Simulation summary

Formula	Space group	System	Functional	Remark	Result
VRuSi	F-43m	(110) surface, 6.0 Å film	DFT (PBEsol)	-	surface energy 2.17 J m⁻²
HfZrSnSe6	P312	sheet, 1 layer	PBE+D3(BJ)	-	ionization energy 5.72 eV
InO₆TlV₂	R3, no. 146	-	rSCAN	doubtful: it includes the strain energy of another functional's geometry	ΔE_mix vs. R3̄ InVO₃ and R3̄ TlVO₃ -16.77 meV atom⁻¹
ordered In₀.₅Al₀.₂₅Ga₀.₂₅P	Cm, no. 8	-	r2SCAN meta-GGA	-	unit-cell parameter a 13.30 Å; b 4.010 Å; length of lattice vector c 6.975 Å; calculated density 4.079 g/cm^3; mean nearest-neighbour (NN) spacing 2.412 Å; ∠(a, c) of the conventional cell 99.89 degrees
Al₂AsGaN₂	P2₁, no. 4	-	DFT (PBE)	without LO-TO splitting	highest phonon wavenumber at q = 0 (without LO–TO splitting) 639 cm⁻¹
SSeZr	P3m1, no. 156	-	PET-MAD-S 1.6+D3(BJ) (machine-learned potential)	-	average volume per atom 24.0 Å³ per atom
Co₃FeNi₃Pd₅	P31m, no. 157	-	DFT (PBE)	-	average volume per atom 13.1 Å³ per atom
TaNbN2	Imm2	-	DFT (PBE)	-	density of states within about 0.4 eV of the Fermi energy 0.087 states/eV per atom
AsSbSTe2	-	sheet, under +1.6% of biaxial strain in its plane	PBE+D3	doubtful	ionization energy 5.79 eV
Pb₃Se₂Sn₂Te₃	Imm2, no. 44	-	PET-OMat-S (machine-learned potential)	-	average volume per atom 32.4 Å³ per atom
BN	P-6m2	sheet, 1 layer	PBE0@PBE	-	ionization energy 7.02 eV
germanium-IV	-	Sb_Ge, doped with 12.5% antimony	DFT (PBEsol)	-	unit-cell parameter a 7.081 Å; average nearest-neighbor distance at the 4-coordinate dopant site 2.729 Å; ΔV/V (per-atom volumes) 5.749 %